The band of the Ga-O stretch of OH bonded to Ga (one mode per cell) at the reacting site before the step O-H* + O-Si(SiCl3)Cl2* → (O)2Si(SiCl3)Cl* + HCl (earlier: Si2Cl6 binds at O-H and loses Cl as HCl; SiCl3 = trichlorosilyl) on amorphous InGaZnO₄ with 6.9 OH/nm² (1.2 nm² cell) was studied in GGA-PBEsol (remark: not checked against measurements; one small patch, and a learned potential made the glass; rough, from few k-points), where its IR band intensity per simulation cell (sum over both field directions parallel to the surface) equals 92 km/mol.